one-shot HSE06 on r2SCAN+rVV10 orbitals and geometries gives a freestanding (111)-oriented film of R3-phase HfO2 (5 cation layers thick) (indexed on a 5.1 × 5.1 × 5.1 Å cell, with 2 × (O replaced by NH) on each face per 44 Å² cell, faces named by its polarization as cut) (remark: not checked against measurements) an energy of the parent bulk crystal relative to the bulk monoclinic (P21/c) phase of 211.0 meV per cation.